Calculated properties

Task: estimate the PBEsol + transition-state theory with r2SCAN vibrations result for palladium silicide (P-62m) (stoichiometric composition) (remark: the same calculation in r2SCAN missed its lab check on diffusion in compounds; the vibrations may not be converged with the k-points; a lower path may exist; may depend on the cell's size; the crystal distorts easily, so it may depend on the cell; may be far off, as the crystal is nearly unstable).
Answer: log10 of the mass-transport (not tracer) diffusion coefficient of Si in cm²/s at 100 °C in the basal plane -51.3, log10 of the mass-transport (not tracer) diffusion coefficient of Si in cm²/s at 300 °C in the basal plane -34.9 and log10 of the mass-transport (not tracer) diffusion coefficient of Si in cm²/s at 400 °C in the basal plane -30.2

Task: estimate the RPBE on r2SCAN+rVV10 geometries result for a (001)-oriented SrNbO3/P4mm-PbTiO3/SrNbO3 heterostructure with SrO-terminated electrodes under short-circuit boundary conditions (17 cation planes with TiO2 outermost, SrNbO3 (Pm-3m perovskite) strained to the film's in-plane cell, sharp-interface monodomain model) (remark: not checked against measurements; sensitive to the k-mesh; carriers spilled into the film in r2SCAN+rVV10, so barriers and fields reflect a pinned band edge, not the interface).
Answer: out-of-plane electric field in the film (negative when opposite to the polarization) -1.6 MV/cm

Q: What does r2SCAN-D4//ωB97X-D3(BJ) give for the gas-phase dissociative electron attachment e⁻ + SiCl3(acac) → SiCl2(acac)⁻ (rearranged) + Cl (acac: acetylacetonato) (remark: not checked against measurements)?
A: The 0 K thermochemical limit for the reaction is 1.85 eV.

Task: estimate the LDA result for polar orthorhombic (space group No. 29) HfO2 with Y on 6.25% of cation sites, compensating V_O on 1.56% and uncompensated V_O on 1.56% of O sites (cell and ions relaxed to zero stress, single Hf30Y2O62 SQS cell) (remark: not checked against measurements).
Answer: εr^S (static, mean) 21.4, mean electronic dielectric constant 5.33, static relative permittivity εr along the long axis a at constant strain 19.0, static relative permittivity εr along the b axis at constant strain 23.3 and static dielectric constant along the polar c axis at fixed strain 22.1

Q: What does LDA give for tetragonal P42/nmc ZrO2 with Ge substituting 6.25% of the cations (film constrained in plane to the (111) net of the polar phase, biaxially strained by -2%, own lowest-energy orientation, alloy modeled by one Zr30Ge2O64 SQS) (remark: the same calculation in r2SCAN+rVV10 missed its lab check)?
A: The ΔE relative to the polar Pca2_1 film is -54.7 meV per formula unit.

Q: What does TASK give for oxygen vacancy near the a-HfO2/a-In3GaZn2O8 interface (site in the amorphous In3GaZn2O8 film, 2.8 Å off interface 2, bonds to 3 indium and 1 zinc) (remark: one site in one model; a lower structure may be missing; the same calculation in HSE06 missed its lab check)?
A: The U_eff = E(q+1) + E(q−1) − 2E(q) at q = +1 is -0.17 eV.

Q: What does LDA give for wurtzite AlN doped with 16.7% In on the cation sites ((0001) film, 0% epitaxial strain, one Al40In8N48 SQS supercell) (remark: not checked against measurements)?
A: The basal-plane static dielectric constant at fixed strain is 8.71 and the κ33 (static, fixed strain) is 10.12.

Q: What does ωB97M-V//r2SCAN+rVV10 give for CH4 adsorbed on β-Si3N4(0001) with 6.0 OH and 6.0 NH per nm² (coverage 0.67 per nm², intact) (remark: not checked against measurements; the surface is metastable, as it has a lower form)?
A: The adsorption energy, negative when adsorption is favourable is -0.18 eV.

Q: What does HSE06 + one-dimensional multiphonon theory give for Mn_Si in zinc-blende SiGe (atomically ordered alloy, net magnetization 2 μB/cell (q = +1), 3 μB/cell (q = 0)) (remark: may be a broken-symmetry spin state; the carrier changes its orbital on the way; such values missed their lab check badly, and real capture can be far faster)?
A: The direct multiphonon-emission cross section for valence-band hole capture at room temperature, q = 0 is 2.9e-15 cm², the direct multiphonon-emission cross section for valence-band hole capture at 150 K, q = 0 is 5.4e-15 cm², the direct multiphonon-emission cross section for valence-band hole capture at 450 K, q = 0 is 1.9e-15 cm², the direct multiphonon hole capture coefficient at room temperature for the defect in charge state 0 is 4.9e-08 cm³/s and the local Arrhenius activation energy of the cross-section for capturing a hole at charge 0, near 300 K is -0.02 eV.

Task: estimate the optB88-vdW//rev-vdW-DF2 result for SiICH2CHCH2 adsorbate on NiSi2(111), Si-terminated (remark: the same calculation in rev-vdW-DF2 missed its lab check).
Answer: energy of formation from CH4(g), SiH4(g), HI(g) and H2(g) 0.74 eV

Task: estimate the HSE06 result for Rh_i in c-silicon (charge 0, spin 1/2, about C2v symmetry, nucleus: Si with 4 Si at 2.34 to 2.36 Å, 4.84 Å from the atom with the most spin, mean of 2 alike) (remark: sensitive to the k-mesh; the isotropic part lacks core polarization).
Answer: eigenvalue of A(²⁹Si) closest to zero 4.22 MHz, ²⁹Si principal hyperfine coupling constant (intermediate in magnitude) 4.31 MHz and ²⁹Si HF tensor principal value Aii (largest in magnitude) 4.86 MHz

Task: estimate the r2SCAN+rVV10 result for an adatom of Au on free-standing monolayer 2H-WS2.
Answer: thermodynamically stable charge state with the Fermi level at mid-gap 0.00 e